[HSE06] triclinic Li₂GdScNb₂₀O₃₂ in P1, carriers: electrons (remark: without spin-orbit coupling): electron mass in HSE06, in the lightest direction = 3.27 mₑ, electron mass in HSE06, in the heaviest direction = 11.71 mₑ, assured density-of-states mass of the electrons in HSE06 = 4.78 mₑ, complexity factor of the electrons in HSE06 = 1.1, assured complexity factor of the electrons in HSE06 = 1.1, least vertical distance from the electrons' band to the next, near its edge, in HSE06 = 0.07 eV
[HSE06] tetragonal Ga₄SnSb₂Te in I4̄2m, carriers: electrons: electron mass in HSE06, in the lightest direction = 0.04 mₑ, electron mass in HSE06, in the heaviest direction = 0.04 mₑ, assured density-of-states mass of the electrons in HSE06 = 0.04 mₑ, complexity factor of the electrons in HSE06 = 0.9, assured complexity factor of the electrons in HSE06 = 0.9, least vertical distance from the electrons' band to the next, near its edge, in HSE06 = 0.12 eV
[HSE06] triclinic ordered BaGe₁.₂₅Si₀.₇₅O₅ in P1, carriers: electrons: electron mass in HSE06, in the lightest direction = 0.48 mₑ, electron mass in HSE06, in the heaviest direction = 0.57 mₑ, assured density-of-states mass of the electrons in HSE06 = 0.51 mₑ, complexity factor of the electrons in HSE06 = 1, assured complexity factor of the electrons in HSE06 = 1, least vertical distance from the electrons' band to the next, near its edge, in HSE06 = 0.74 eV
[HSE06] CrVO4-type InPO₄, carriers: electrons: electron mass in HSE06, in the lightest direction = 0.39 mₑ, electron mass in HSE06, in the heaviest direction = 0.41 mₑ, assured density-of-states mass of the electrons in HSE06 = 0.39 mₑ, complexity factor of the electrons in HSE06 = 1, assured complexity factor of the electrons in HSE06 = 1, least vertical distance from the electrons' band to the next, near its edge, in HSE06, up to 5 eV = 3.65 eV
[HSE06] Y2Ge3O9 in P63/m, carriers: electrons: electron mass in HSE06, in the lightest direction = 0.42 mₑ, electron mass in HSE06, in the heaviest direction = 0.48 mₑ, assured density-of-states mass of the electrons in HSE06 = 0.45 mₑ, complexity factor of the electrons in HSE06 = 1, assured complexity factor of the electrons in HSE06 = 1, least vertical distance from the electrons' band to the next, near its edge, in HSE06 = 1.25 eV
[HSE06] trigonal PtTiS₄ in P3̄m1, carriers: electrons: electron mass in HSE06, in the lightest direction = 0.57 mₑ, electron mass in HSE06, in the heaviest direction = 12.48 mₑ, assured density-of-states mass of the electrons in HSE06 = 3.36 mₑ, complexity factor of the electrons in HSE06 = 8, assured complexity factor of the electrons in HSE06 = 8, least vertical distance from the electrons' band to the next, near its edge, in HSE06 = 1.33 eV
[HSE06] monoclinic Ca₇MgCd₂O₁₀ in Cm, carriers: electrons: electron mass in HSE06, in the lightest direction = 0.39 mₑ, electron mass in HSE06, in the heaviest direction = 0.42 mₑ, assured density-of-states mass of the electrons in HSE06 = 0.40 mₑ, complexity factor of the electrons in HSE06 = 1, assured complexity factor of the electrons in HSE06 = 1, least vertical distance from the electrons' band to the next, near its edge, in HSE06 = 1.27 eV
[HSE06] orthorhombic Al₄Ge₃O₁₂ in P2₁2₁2, carriers: electrons: electron mass in HSE06, in the lightest direction = 0.38 mₑ, electron mass in HSE06, in the heaviest direction = 0.43 mₑ, assured density-of-states mass of the electrons in HSE06 = 0.40 mₑ, complexity factor of the electrons in HSE06 = 1, assured complexity factor of the electrons in HSE06 = 1, least vertical distance from the electrons' band to the next, near its edge, in HSE06 = 1.76 eV
[HSE06] monoclinic ScGa₂RhO₆ in P2₁/m, carriers: electrons: electron mass in HSE06, in the lightest direction = 0.77 mₑ, assured density-of-states mass of the electrons in HSE06 = 3.23 mₑ, complexity factor of the electrons in HSE06 = 3.9, assured complexity factor of the electrons in HSE06 = 3.9, least vertical distance from the electrons' band to the next, near its edge, in HSE06 = 0.19 eV, least vertical distance from the electrons' band to the next, near its edge, in HSE06, up to 5 eV = 0.19 eV
[HSE06] Tl8Ge5O14 in R-3c, carriers: electrons: electron mass in HSE06, in the lightest direction = 0.80 mₑ, electron mass in HSE06, in the heaviest direction = 0.87 mₑ, assured density-of-states mass of the electrons in HSE06 = 1.96 mₑ, complexity factor of the electrons in HSE06 = 3.5, assured complexity factor of the electrons in HSE06 = 3.5, least vertical distance from the electrons' band to the next, near its edge, in HSE06 = 0.38 eV
[HSE06] apatite-type Ba₅(AsO₄)₃F, carriers: electrons: electron mass in HSE06, in the lightest direction = 0.45 mₑ, electron mass in HSE06, in the heaviest direction = 0.45 mₑ, assured density-of-states mass of the electrons in HSE06 = 0.44 mₑ, complexity factor of the electrons in HSE06 = 1, assured complexity factor of the electrons in HSE06 = 1, least vertical distance from the electrons' band to the next, near its edge, in HSE06 = 1.31 eV
[HSE06] orthorhombic BaSi₂O₅ in Pnma, carriers: electrons: electron mass in HSE06, in the lightest direction = 0.47 mₑ, electron mass in HSE06, in the heaviest direction = 0.50 mₑ, assured density-of-states mass of the electrons in HSE06 = 0.48 mₑ, complexity factor of the electrons in HSE06 = 1, assured complexity factor of the electrons in HSE06 = 1, least vertical distance from the electrons' band to the next, near its edge, in HSE06 = 0.79 eV
[HSE06] monoclinic ordered Ga₁.₅Al₀.₅TaSbO₈ in P2, carriers: electrons: electron mass in HSE06, in the lightest direction = 0.38 mₑ, electron mass in HSE06, in the heaviest direction = 2.15 mₑ, assured density-of-states mass of the electrons in HSE06 = 0.64 mₑ, complexity factor of the electrons in HSE06 = 1.1, assured complexity factor of the electrons in HSE06 = 1.1, least vertical distance from the electrons' band to the next, near its edge, in HSE06 = 0.41 eV
[HSE06] triclinic Po₄O₄(SeO₃)(TeO₃)₃ in P1, carriers: electrons: electron mass in HSE06, in the lightest direction = 0.42 mₑ, electron mass in HSE06, in the heaviest direction = 1.29 mₑ, assured density-of-states mass of the electrons in HSE06 = 0.70 mₑ, complexity factor of the electrons in HSE06 = 1.1, assured complexity factor of the electrons in HSE06 = 1.1, least vertical distance from the electrons' band to the next, near its edge, in HSE06 = 0.43 eV
[HSE06] orthorhombic Sr₂(AsO₄)Cl in Pbcm, carriers: electrons: electron mass in HSE06, in the lightest direction = 0.45 mₑ, electron mass in HSE06, in the heaviest direction = 0.47 mₑ, assured density-of-states mass of the electrons in HSE06 = 0.45 mₑ, complexity factor of the electrons in HSE06 = 1, assured complexity factor of the electrons in HSE06 = 1, least vertical distance from the electrons' band to the next, near its edge, in HSE06 = 1.08 eV
[HSE06] monoclinic Bi₄Ga₂O₉ in P2₁/c, carriers: electrons: electron mass in HSE06, in the lightest direction = 0.98 mₑ, electron mass in HSE06, in the heaviest direction = 3.09 mₑ, assured density-of-states mass of the electrons in HSE06 = 1.38 mₑ, complexity factor of the electrons in HSE06 = 1.6, assured complexity factor of the electrons in HSE06 = 0.6, least vertical distance from the electrons' band to the next, near its edge, in HSE06 = 0.10 eV
[HSE06] ZnGeO3 in C2/c, carriers: electrons: electron mass in HSE06, in the lightest direction = 0.28 mₑ, electron mass in HSE06, in the heaviest direction = 0.29 mₑ, assured density-of-states mass of the electrons in HSE06 = 0.28 mₑ, complexity factor of the electrons in HSE06 = 1, assured complexity factor of the electrons in HSE06 = 1, least vertical distance from the electrons' band to the next, near its edge, in HSE06 = 2.28 eV
[HSE06] cubic BiIn₃O₆ in Ia3̄, carriers: electrons: electron mass in HSE06, in the lightest direction = 1.11 mₑ, electron mass in HSE06, in the heaviest direction = 1.11 mₑ, assured density-of-states mass of the electrons in HSE06 = 1.07 mₑ, complexity factor of the electrons in HSE06 = 1, assured complexity factor of the electrons in HSE06 = 1, least vertical distance from the electrons' band to the next, near its edge, in HSE06 = 0.78 eV
[HSE06] trigonal Al₄Mo₂O₉ in P3̄c1, carriers: electrons (remark: without spin-orbit coupling): electron mass in HSE06, in the lightest direction = 3.06 mₑ, assured density-of-states mass of the electrons in HSE06 = 8.62 mₑ, complexity factor of the electrons in HSE06 = 2.6, assured complexity factor of the electrons in HSE06 = 2.6, least vertical distance from the electrons' band to the next, near its edge, in HSE06 = 0.00 eV, least vertical distance from the electrons' band to the next, near its edge, in HSE06, up to 5 eV = 0.00 eV
[HSE06] orthorhombic CdAl₂Te₄ in Pmn2₁, carriers: electrons: electron mass in HSE06, in the lightest direction = 0.18 mₑ, electron mass in HSE06, in the heaviest direction = 0.53 mₑ, assured density-of-states mass of the electrons in HSE06 = 0.26 mₑ, complexity factor of the electrons in HSE06 = 1.7, assured complexity factor of the electrons in HSE06 = 1, least vertical distance from the electrons' band to the next, near its edge, in HSE06 = 0.07 eV
[HSE06] hexagonal ZnRe₂N₄ in P6₃/mmc, carriers: electrons: electron mass in HSE06, in the lightest direction = 0.26 mₑ, assured density-of-states mass of the electrons in HSE06 = 1.73 mₑ, complexity factor of the electrons in HSE06 = 9.2, assured complexity factor of the electrons in HSE06 = 9.2, least vertical distance from the electrons' band to the next, near its edge, in HSE06 = 0.02 eV, least vertical distance from the electrons' band to the next, near its edge, in HSE06, up to 5 eV = 0.02 eV
[HSE06] orthorhombic BaGeSiO₅ in P2₁2₁2₁, carriers: electrons: electron mass in HSE06, in the lightest direction = 0.51 mₑ, electron mass in HSE06, in the heaviest direction = 0.53 mₑ, assured density-of-states mass of the electrons in HSE06 = 0.51 mₑ, complexity factor of the electrons in HSE06 = 1, assured complexity factor of the electrons in HSE06 = 1, least vertical distance from the electrons' band to the next, near its edge, in HSE06 = 0.60 eV
[HSE06] SrEr2Te4 in R-3m, carriers: electrons (remark: without spin-orbit coupling): electron mass in HSE06, in the lightest direction = 0.38 mₑ, electron mass in HSE06, in the heaviest direction = 0.64 mₑ, assured density-of-states mass of the electrons in HSE06 = 1.23 mₑ, complexity factor of the electrons in HSE06 = 4.7, assured complexity factor of the electrons in HSE06 = 4.7, least vertical distance from the electrons' band to the next, near its edge, in HSE06 = 0.62 eV